DFT results

compound, symmetry, case, method, conduction band minimum below the vacuum level [eV]
TlVO3, Pbcm, "(010) surface, 5.5 Å film", PBEsol, 4.01
hexagonal ClHPb(112̄0), "P6₃/mmc, no. 194", 7.8 Å film, PBEsol, 3.53